Task: estimate the DFT-PBEsol result for HfTiNbZn in P4mm, No. 99.
Answer: C13 100.4 GPa, C33 144.7 GPa, C44 60.54 GPa, Drude ħω_p (rms average over x, y and z) 4.798 eV, Drude ħω_p (ab-plane component) 5.305 eV and Drude ħω_p (c-axis component) 3.573 eV

Q: What does DFT-PBEsol give for ordered PbZnS1.5Te0.5 in R3m, No. 160 (keeping the Cd2Zn2S3Te lattice)?
A: The lowest optical phonon frequency at Γ (imaginary shown as negative) is -48.30 cm^-1.

Task: estimate the PET-MAD-S 1.6 (machine-learned potential) result for ordered InP0.5Sb0.5 in C2/m, No. 12.
Answer: volume per atom 24.4 Å3/atom

Task: estimate the SevenNet-l3i5 (machine-learned potential) result for CaCdCu4O6 in Pmm2 (remark: without LO-TO splitting).
Answer: ω_max(Γ) 564 cm^-1

Q: What does DD-RSH-CAM give for tetraphosphorus triselenide in Pnma, No. 62 (keeping the As4Se3 lattice)?
A: The calculated minimum direct band gap is 3.244 eV.

Task: estimate the DFT-PBEsol result for ordered CsTa0.5Nb0.5O3 in R3m, No. 160.
Answer: ΔH_f -2.49 eV/atom

Q: What does HISS+SOC give for CsTl2BiF6 in R3, No. 146?
A: The calculated band gap E_g is 5.39 eV.

Q: What does rVV10 give for ordered HfSnTe2.5S1.5 in P1, No. 1?
A: The density of states N(E) averaged over approximately E_F ± 0.4 eV is 0.177 states/eV per atom.

Task: estimate the DFT-HSE06 result for BaAuNiGa in R3m.
Answer: calculated band gap E_g 0.00 eV

Q: What does SevenNet-l3i5 (machine-learned potential) give for Sr2SiSe5 in Cm, No. 8 (keeping the Ba2SiSe5 lattice) (remark: without LO-TO splitting)?
A: The ω_max(Γ) is 436 cm^-1.

Q: What does MACE-MPA-0 (machine-learned potential) give for TiMo5Si4 in P4/mmm, No. 123?
A: The C44 is 44.82 GPa, the ν_VRH is 0.354, the longitudinal sound velocity v_l (polycrystalline) is 6.255 km s⁻¹, the shear sound speed (polycrystalline) is 2.974 km s⁻¹ and the elastic Debye temperature θ_D is 408.3 K.

Task: estimate the SOGGA11-X result for HgZnTe2 in P-4m2 (-3% biaxial strain in the (001) plane).
Answer: calculated band gap E_g 2.52 eV